Simulation summary

We ran HSE06 on r²SCAN geometries on an H atom (neighbours Zn at 1.75 Å (which has 3 O), In at 1.98 Å (4 O), In at 2.02 Å (4 O); nearest O at 2.55 and 2.61 Å) at an O vacancy holding one H (charge 0; as H on metal; the missing O was bonded to 3 In; nearest metals In at 1.8 Å, In at 2.0 Å, In at 2.2 Å, Zn at 3.1 Å and Zn at 3.3 Å) in low-density amorphous InGaZnO4 (4.75 g/cm³) (remark: not checked against measurements; a learned potential made the glass; it may ionize in a larger cell; this form is never the stable one in HSE06) and found that its ¹H a_iso is 148 MHz, its ¹H HFCC (smallest-magnitude principal component) is 142 MHz, its ¹H hyperfine coupling tensor principal component (intermediate in magnitude) is 143 MHz and its principal ¹H hyperfine coupling constant of greatest magnitude is 159 MHz.